Simulation summary

At the DFT-HSE06 level, Ti5C3P2 (#166) shows a N(E) within ~0.2 eV of EF of 0.353 states/eV per atom.

According to DFT-PBEsol, Ti2ZrPb3O9 (#6) (uniaxially strained by +1.6% along [001]) has an atomic volume of 13 Å³ per atom.

At the DFT-r2SCAN level, Au3Ni3Mo2 (#59) shows a density of 13.92 g/cm³, a mean NN distance of 2.548 Å, an a-axis length of 3.950 Å, a unit cell dimension b of 7.840 Å, a cell length c of 7.388 Å and a ⟨d⟩ from the Ni site to its 12 NNs of 2.649 Å.

At the DFT-HSE06 level, Zn3FeS4 (I-42m) shows a net spin moment of 0.5 μB per atom.